According to PET-OMat-S (machine-learned potential), PtCo<sub>3</sub>Si<sub>4</sub> (space group No. 6) has an incompressibility of 184 GPa.